Crystal, Symmetry, Case, Functional, Remark, ΔE_f [eV per atom], experimental value
Gd2IrZn3 intermetallic, "P63/mmc, hexagonal", -, PBE+U, -, -0.48, -
Hf2Zr2TiN5 (hafnium zirconium titanium nitride), "R-3m, rhombohedral", -, PBEsol, -, -1.95, -
Pb6SiC5, "Cm, monoclinic", -, WC, doubtful: it includes the strain energy of another functional's geometry, 1.19, -
Pt2Ni2GeSi, "Cm, monoclinic", -, SevenNet-l3i5 (machine-learned potential), doubtful: it relaxed to a cell whose proportions differ from the given one's by over 8%, -0.47, -
HfTi3Si8 (hafnium titanium silicide), "Amm2, orthorhombic", -, optB88-vdW, -, -0.47, -
Hf2Nb2CrN5 (hafnium niobium chromium nitride), "R3m, rhombohedral", -, SevenNet-0 (machine-learned potential), -, -1.17, -
MgCd2ZnS4 (magnesium cadmium zinc sulfide), "Cm, monoclinic", -, optB88-vdW, doubtful: it includes the strain energy of another functional's geometry, -1.01, -
Sc2Ge2Se5, P-3m1, -, LDA, -, -1.03, -
Zn6S5Se, P3m1, -, PET-MAD-S 1.6 (machine-learned potential), -, -0.99, -
ZrMoTe4 (zirconium molybdenum telluride), "P-6m2, hexagonal", -, PET-OMAD-S (machine-learned potential), doubtful: it includes the strain energy of another functional's geometry, -0.48, -
Na3CuCl4 (sodium copper chloride), "P-43m, cubic", -, PBEsol, doubtful: it includes the strain energy of another functional's geometry, -1.40, -
Chevrel-phase LiMo6Se8, "R-3, rhombohedral", -, PET-OMAD-S (machine-learned potential), -, -0.63, -
Sr2NiBi2O6 (strontium nickel bismuth oxide), "Cmce, orthorhombic", -, PBE+U, -, -2.03, -
Pb3FeTa2O9, Cm, -, PBE+U, -, -2.40, -
Ni2PBr, "P-4m2, tetragonal", -, PET-OMat-S (machine-learned potential), -, -0.11, -
Ta2W3MoC6, Cm, -, WC, doubtful: it includes the strain energy of another functional's geometry, -0.27, -
GeSiO4, R-3m, -, WC, doubtful: it includes the strain energy of another functional's geometry, -2.10, -
TaNb2N3, P-3m1, -, LAK, doubtful: it includes the strain energy of another functional's geometry, -0.95, -
Nb4V2C3 (niobium vanadium carbide), "C2/m, monoclinic", -, LAK, doubtful: it includes the strain energy of another functional's geometry, -0.54, -
rock-salt potassium chloride, -, -, r2SCAN, -, -2.22, "formation enthalpy = -2.259 eV/atom (sylvite, 298 K)"
Ga2TeSe, "P-6m2, hexagonal", -, r2SCAN, doubtful: it includes the strain energy of another functional's geometry, -0.53, -
Au5Pb2O6, P-31m, -, PBEsol, doubtful: it includes the strain energy of another functional's geometry, -0.28, -
β-tin nitride, "P63/m, hexagonal", -, LDA, -, -0.01, -
Ca6AuAl intermetallic, "C2/m, monoclinic", -, r2SCAN+rVV10, doubtful: it includes the strain energy of another functional's geometry, -0.19, -
Mo2SSe3, "P3m1, trigonal", -, rev-vdW-DF2, -, -0.75, -
MoNbCN, "R3m, rhombohedral", -, MACE-MPA-0 (machine-learned potential), -, -0.46, -
LiLaCdP2 (lithium lanthanum cadmium phosphide), "Pmmm, orthorhombic", -, PBEsol, -, -0.80, -
Hg2CdSeTe2, I-4m2, -, PBEsol, -, -0.23, -
SrTi2ZrO6, P4/mmm, -, MACE-MPA-0 (machine-learned potential), -, -2.93, -
Sr2ZrNbO6 (strontium zirconium niobium oxide), "P4/mmm, tetragonal", started as P4/mmm, r2SCAN, -, -3.35, -
sodium disulfide, "F-43m, cubic", -, r2SCAN, doubtful: it includes the strain energy of another functional's geometry, -0.17, "NaS (P-62m): formation enthalpy = -201.3 kJ/mol, or -1.043 eV/atom (298 K)"
Mg2GeSiO6, "R3, rhombohedral", -, LDA, doubtful: it includes the strain energy of another functional's geometry, -2.79, -